Calculated properties

* α-Al2O3 (R-3c), Tc dopant on an Al site, charge -1, spin 1/2, about C3 symmetry, nucleus: Al with 6 O at 1.84 to 2.02 Å, 2.76 Å from the atom with the most spin, mean of 3 alike: PBEsol on HSE06 geometries (remark: the isotropic part lacks core polarization) a_iso(²⁷Al) 3.49 MHz, b(²⁷Al) = (A∥ − A_iso)/2 0.69 MHz
* AlN, Mg dopant on an Al site adjacent to a Hf dopant on an Al site, charge +1, spin 1/2, about Cs symmetry, nucleus: Al with 4 N at 1.87 to 1.91 Å, 1.91 Å from the atom with the most spin: HSE06 (remark: the isotropic part lacks core polarization) a_iso(²⁷Al) -27.1 MHz, b(²⁷Al) = (A∥ − A_iso)/2 1.06 MHz